Computed values

| formula | space group | method | formation energy [eV atom⁻¹] |
|---|---|---|---|
| tetragonal MoMn3Pd12 | P4/mmm, No. 123 | r²SCAN | -0.29 |